{"formula": "ScInSi2O7", "sg": "Imma", "case": "(001) plane strained biaxially by -2%", "xc": "GGA-PBEsol", "strain energy [meV atom⁻¹]": 13.44, "average in-plane normal stress (+ tensile, − compressive) [GPa]": -11.38}
{"formula": "PtNb2Se6", "sg": "C2/m", "case": "at 1 GPa", "xc": "r²SCAN+D3(BJ)", "electronic density of states near the Fermi level (within about 0.2 eV) [states/eV per atom]": 0.174}